First-principles data

1. 2H-WSe2, Re substitutional on W, 2H polytype, at the measured lattice, charge +1, atom: W with 6 Se at 2.52 to 2.53 Å, 3.3 Å from the defect: PBEsol ΔSCF on r2SCAN geometries (remark: such values missed their lab check, which had only other elements) core-level W 4f binding-energy shift (relative to the perfect crystal) 0.43 eV
2. 2H-WS2 (P63/mmc), complex of a C substitutional on S and a C substitutional on S, 2H polytype, at the measured lattice, charge -2, atom: W with 2 C at 2.03 Å and 4 S at 2.39 Å, 2.0 Å from the defect: PBEsol ΔSCF on r2SCAN geometries (remark: such values missed their lab check, which had only other elements) core-level W 4f binding-energy shift (relative to the perfect crystal) -1.32 eV